Simulation summary

Formula	Space group	Method	Remark	Result
cubic GaCo4CuS8	F-43m, no. 216	r²SCAN	signs depend on the cell's orientation	r41^ion -0.13 pm/V
orthorhombic TaCaO2N	Pmc21, no. 26	r²SCAN	signs depend on the cell's orientation	r33^ion 52.3 pm/V; r23^ion 13.4 pm/V; r13^ion 11.9 pm/V; r42^ion 8.20 pm/V; r51^ion 4.61 pm/V
hexagonal CaP	P-62m, no. 189	r²SCAN	signs depend on the cell's orientation	r11^ion -0.01 pm/V
Be2Si2As3P	C2	r²SCAN	signs depend on the cell's orientation	r41^ion -0.15 pm/V; r61^ion 0.31 pm/V; r12^ion 0.31 pm/V; r63^ion -0.18 pm/V; r52^ion -0.20 pm/V; r43^ion -0.23 pm/V
hexagonal SrOHCl	P63mc, no. 186	r²SCAN	signs depend on the cell's orientation	r33^ion -2.07 pm/V; r13^ion 0.58 pm/V; r51^ion 0.33 pm/V
cubic VAg3Se4	P-43m, no. 215	r²SCAN and r²SCAN+rVV10	signs depend on the cell's orientation	r41^ion -0.09 pm/V
rhombohedral In4CdP4S	R3m, no. 160	r²SCAN and r²SCAN+rVV10	signs depend on the cell's orientation	r33^ion 0.87 pm/V; r22^ion -0.52 pm/V; r51^ion -0.18 pm/V; r13^ion -0.18 pm/V
rhombohedral BiCaO3	R3, no. 146	r²SCAN	signs depend on the cell's orientation	r33^ion 2.29 pm/V; r41^ion 3.34 pm/V; r51^ion -2.01 pm/V; r13^ion -0.79 pm/V; r11^ion 0.11 pm/V; r22^ion 2.09 pm/V